First-principles data

Calculations on 1T-HfTe2 (P-3m1) with HSE06, intrinsic part, bands filled at 300 K yield a σ_SH (HSE06) of 0 ħ/e S/cm and an unconventional spin Hall conductivity (HSE06, spin polarisation along the spin flow) of 41 ħ/e S/cm. With HSE06, intrinsic part, bands filled at 300 K, we obtain for the scandium hafnium antimonide ScHf2Sb (No. 63) a σ_SH (HSE06) of -78 ħ/e S/cm and an unconventional spin Hall conductivity (HSE06, spin polarisation along the spin flow) of 105 ħ/e S/cm. Calculations on the rhodium copper boride RhCuB (No. 43) with HSE06, intrinsic part, bands filled at 300 K yield a σ_SH (HSE06) of 69 ħ/e S/cm and an unconventional spin Hall conductivity (HSE06, spin polarisation along the spin flow) of 60 ħ/e S/cm. With HSE06, intrinsic part, bands filled at 300 K, we obtain for Sc4Ru7Ge6 (Im-3m) a σ_SH (HSE06) of 491 ħ/e S/cm and an unconventional spin Hall conductivity (HSE06, spin polarisation along the spin flow) of 0 ħ/e S/cm. Calculations on the palladium platinum boride PdPtB (No. 43) with HSE06, intrinsic part, bands filled at 300 K yield a σ_SH (HSE06) of 16 ħ/e S/cm and an unconventional spin Hall conductivity (HSE06, spin polarisation along the spin flow) of 244 ħ/e S/cm. With HSE06, intrinsic part, bands filled at 300 K, we obtain for the yttrium telluride YTe3 (No. 63) a σ_SH (HSE06) of 95 ħ/e S/cm and an unconventional spin Hall conductivity (HSE06, spin polarisation along the spin flow) of 130 ħ/e S/cm. Calculations on Bi3OSe3 (P63/m) with HSE06, intrinsic part, bands filled at 300 K yield a σ_SH (HSE06) of 189 ħ/e S/cm and an unconventional spin Hall conductivity (HSE06, spin polarisation along the spin flow) of 244 ħ/e S/cm. With HSE06, intrinsic part, bands filled at 300 K, we obtain for the hafnium zirconium oxide Hf2Zr2O (No. 123) a σ_SH (HSE06) of -127 ħ/e S/cm and an unconventional spin Hall conductivity (HSE06, spin polarisation along the spin flow) of 25 ħ/e S/cm. Calculations on the iridium copper boride IrCuB (No. 43) with HSE06, intrinsic part, bands filled at 300 K yield a σ_SH (HSE06) of 122 ħ/e S/cm and an unconventional spin Hall conductivity (HSE06, spin polarisation along the spin flow) of 134 ħ/e S/cm. Calculations on CdSbAs (No. 160) with HSE06, intrinsic part, bands filled at 300 K yield a σ_SH (HSE06) of 369 ħ/e S/cm and an unconventional spin Hall conductivity (HSE06, spin polarisation along the spin flow) of 314 ħ/e S/cm. Calculations on SbTe3 (P4/mmm) with HSE06, intrinsic part, bands filled at 300 K yield a σ_SH (HSE06) of -27 ħ/e S/cm and an unconventional spin Hall conductivity (HSE06, spin polarisation along the spin flow) of 44 ħ/e S/cm. With HSE06, intrinsic part, bands filled at 300 K, we obtain for the barium niobium oxide Ba3Nb4O12 (No. 229) a σ_SH (HSE06) of -55 ħ/e S/cm and an unconventional spin Hall conductivity (HSE06, spin polarisation along the spin flow) of 0 ħ/e S/cm. With HSE06, intrinsic part, bands filled at 300 K, we obtain for HfSiAs (No. 129) a σ_SH (HSE06) of -250 ħ/e S/cm and an unconventional spin Hall conductivity (HSE06, spin polarisation along the spin flow) of 50 ħ/e S/cm. With HSE06, intrinsic part, bands filled at 300 K, we obtain for BiNiSe (P213) (remark: without its moments) a σ_SH (HSE06) of 477 ħ/e S/cm and an unconventional spin Hall conductivity (HSE06, spin polarisation along the spin flow) of 1 ħ/e S/cm. With HSE06, intrinsic part, bands filled at 300 K, we obtain for SbTe (No. 164) a σ_SH (HSE06) of 128 ħ/e S/cm and an unconventional spin Hall conductivity (HSE06, spin polarisation along the spin flow) of 83 ħ/e S/cm. With HSE06, intrinsic part, bands filled at 300 K, we obtain for the Ga-Sn-Bi compound GaSnBi (No. 107) a σ_SH (HSE06) of 1374 ħ/e S/cm and an unconventional spin Hall conductivity (HSE06, spin polarisation along the spin flow) of 307 ħ/e S/cm. Calculations on AsTeSe (C2/m) with HSE06, intrinsic part, bands filled at 300 K yield a σ_SH (HSE06) of -1 ħ/e S/cm and an unconventional spin Hall conductivity (HSE06, spin polarisation along the spin flow) of 7 ħ/e S/cm. Calculations on Ca2Pd3Ge (R-3m) with HSE06, intrinsic part, bands filled at 300 K yield a σ_SH (HSE06) of -149 ħ/e S/cm and an unconventional spin Hall conductivity (HSE06, spin polarisation along the spin flow) of 97 ħ/e S/cm. With HSE06, intrinsic part, bands filled at 300 K, we obtain for the Y-Pd-Al compound Y2Pd7Al12 (No. 174) a σ_SH (HSE06) of 8 ħ/e S/cm and an unconventional spin Hall conductivity (HSE06, spin polarisation along the spin flow) of 366 ħ/e S/cm. With HSE06, intrinsic part, bands filled at 300 K, we obtain for the Mg-Ag compound Mg8Ag (No. 139) a σ_SH (HSE06) of 127 ħ/e S/cm. Calculations on the W-Ru-Ga compound WRu4Ga3 (No. 229) with HSE06, intrinsic part, bands filled at 300 K yield a σ_SH (HSE06) of 97 ħ/e S/cm and an unconventional spin Hall conductivity (HSE06, spin polarisation along the spin flow) of 0 ħ/e S/cm. With HSE06, intrinsic part, bands filled at 300 K, we obtain for the Ta-Al compound TaAl2 (No. 62) a σ_SH (HSE06) of -456 ħ/e S/cm and an unconventional spin Hall conductivity (HSE06, spin polarisation along the spin flow) of 220 ħ/e S/cm. Calculations on CdSb2 (P-3m1) with HSE06, intrinsic part, bands filled at 300 K yield a σ_SH (HSE06) of 480 ħ/e S/cm and an unconventional spin Hall conductivity (HSE06, spin polarisation along the spin flow) of 201 ħ/e S/cm. Calculations on the potassium palladium phosphide KPdP (No. 198) with HSE06, intrinsic part, bands filled at 300 K yield a σ_SH (HSE06) of 281 ħ/e S/cm and an unconventional spin Hall conductivity (HSE06, spin polarisation along the spin flow) of 15 ħ/e S/cm. With HSE06, intrinsic part, bands filled at 300 K, we obtain for the hafnium zirconium oxide Hf3ZrO (No. 8) a σ_SH (HSE06) of -96 ħ/e S/cm and an unconventional spin Hall conductivity (HSE06, spin polarisation along the spin flow) of 300 ħ/e S/cm. With HSE06, intrinsic part, bands filled at 300 K, we obtain for As3TeSe2 (No. 164) a σ_SH (HSE06) of 55 ħ/e S/cm and an unconventional spin Hall conductivity (HSE06, spin polarisation along the spin flow) of 28 ħ/e S/cm. With HSE06, intrinsic part, bands filled at 300 K, we obtain for WC-type HfS (P-6m2) a σ_SH (HSE06) of -192 ħ/e S/cm and an unconventional spin Hall conductivity (HSE06, spin polarisation along the spin flow) of 180 ħ/e S/cm. With HSE06, intrinsic part, bands filled at 300 K, we obtain for Sc4SbTe3 (No. 139) a σ_SH (HSE06) of -34 ħ/e S/cm and an unconventional spin Hall conductivity (HSE06, spin polarisation along the spin flow) of 19 ħ/e S/cm. With HSE06, intrinsic part, bands filled at 300 K, we obtain for YAlGe (Cmcm) a σ_SH (HSE06) of -129 ħ/e S/cm and an unconventional spin Hall conductivity (HSE06, spin polarisation along the spin flow) of 91 ħ/e S/cm. Calculations on the Lu-Rh compound LuRh (No. 221) with HSE06, intrinsic part, bands filled at 300 K yield a σ_SH (HSE06) of 698 ħ/e S/cm and an unconventional spin Hall conductivity (HSE06, spin polarisation along the spin flow) of 0 ħ/e S/cm.